HSE06 run on interstitial H in amorphous In-Zn oxide (In:Zn = 5:1), mean over 4 sites with 3 In around the site, Fermi level at the conduction band minimum, against ½H2 (remark: a learned potential made the glass; not checked against measurements) finished: formation energy in charge state -1 (hydride configurations only for charge -1) = 1.54 eV
ωB97M-V//ωB97X-D3(BJ) run on gaseous PF5, name: phosphorus pentafluoride (remark: unsure, as CCSD(T) disagrees) finished: vertical IP = 15.15 eV